{"compound": "diamond cubic Si", "space_group": "Fd-3m", "system": "Bi on Si's site next to interstitial C, charge +1, Cs symmetry, local vibrational mode: the 2nd highest of 3, mainly a stretch of Si-C", "method": "r2SCAN meta-GGA", "mode kinetic energy fraction on the defect C": 0.75, "fractional contribution to the mode kinetic energy from a Si neighbour 1.74 Å away from the C of the defect": 0.23, "displacement angle θ relative to ⟨100⟩ (defect C) [deg]": 2}
{"compound": "wurtzite GaN", "space_group": "P63mc", "system": "P on N's site next to interstitial H, charge -1, Cs symmetry, local vibrational mode: the highest of 3, mainly a stretch of Ga-H", "method": "r2SCAN meta-GGA", "mode kinetic energy fraction on the defect H": 0.98, "angle of the mode eigenvector to the crystallographic c axis at the defect's hydrogen atom [deg]": 71}